{"compound": "Th₂LiNa₃Se₆", "space_group": "C2/m", "method": "r2SCAN+rVV10", "calculated least direct gap [eV]": 2.74, "calculated band gap with spin-orbit coupling [eV]": 2.70}